At the DD-r2SCAN level, a pair made of a La atom occupying a Hf lattice site and a C atom occupying an O lattice site in monoclinic HfO₂ (space group P2₁/c, monoclinic) (on the O site with 4 Hf neighbours at a mean 2.20 Å, net spin 1 μB at charge -2 and 0 μB at charge -3, in a metastable form at charge -3) (remark: the pair isn't bound at some charges; such barriers missed their lab check, and real ones can be far lower) shows a classical activation energy for electron capture at charge -2, from the CC diagram of 0.35 eV and a Marcus barrier for electron capture in charge state -2 of 0.31 eV.
At the DD-r2SCAN level, a Bi atom occupying a Zr lattice site in monoclinic ZrO₂ (net spin 0 μB at charge +1 and 1 μB at charge 0) (remark: one charge is never the lowest (negative U); from an extrapolated curve; such barriers missed their lab check, and real ones can be far lower) shows a classical activation energy for electron capture at charge +1, from the CC diagram of 1.23 eV.
At the HSE06 level, a pair made of an interstitial H atom and a P atom occupying a C lattice site in 4H-SiC (space group P6₃mc, hexagonal) (on the quasi-cubic site of C, net spin 0 μB at charge +2 and 1 μB at charge +1, in a metastable form at charge +1) (remark: one charge is never the lowest (negative U); it has rearranged away from the named sites; the pair isn't bound at some charges; one vibration describes it poorly; from an extrapolated curve; such barriers missed their lab check, and real ones can be far lower) shows a classical activation energy for electron capture at charge +2, from the CC diagram of 0.00 eV and a Marcus barrier for electron capture in charge state +2 of 0.00 eV.
At the DD-r2SCAN level, a Tc atom occupying a Ti lattice site in rutile (TiO₂) (net spin 0 μB at charge +3 and 1 μB at charge +2) (remark: depends on the cell's size; the host also self-traps holes; such barriers missed their lab check, and real ones can be far lower) shows a classical hole capture barrier at charge +2 from the configuration coordinate diagram of 0.01 eV and a Marcus barrier for valence-band hole capture by the +2 charge state of 0.01 eV.